Simulation summary

When titanium(IV) chloride (TiCl4) [P2/c, No. 13] is calculated with SevenNet-0+D3(BJ) (machine-learned potential), the E_f is -1.72 eV/atom.
When the (0001) surface of β-Ge3N4 [P63/m] (6.1 Å film) is calculated with PBE, the E_vac − E_VBM is 6.16 eV.
We ran PBEsol on the (010) surface of InPb [C2/m] (10.3 Å film) and found that its work function is 3.89 eV.
We ran optB88-vdW on a two-dimensional (2D) nanosheet of SnBiSbTe4 and found that its electron affinity (EA) is 3.74 eV.
When Pd substituting for Ti in TiO2 [Pnma] (1 in 8) is calculated with r2SCAN+rVV10, the calculated widest DOS gap near the Fermi level E_F is 1.094 eV and the calculated occupied-unoccupied gap is 1.000 eV. Measurements on undoped TiO2 (phase not stated) find a band gap of 3.2 eV (bulk).
We ran PBEsol on the (0 1 0) surface plane of Ag2CuSn [P2_1/m, No. 11] (9.1-Å-thick slab) (remark: doubtful: the k-mesh, or the interpolation on it, may be too coarse) and found that its electronic density of states near the Fermi level (within about 0.2 eV) is 0.276 states/eV per atom.
We ran LDA on rock-salt ZrN [Fm-3m] and found that its electronic density of states near the Fermi level (within about 0.4 eV) is 0.324 states/eV per atom.
We ran PBEsol on the (10-10) surface plane of NiPt [R-3m, No. 166] (5.4-Å-thick slab) and found that its work function is 5.15 eV.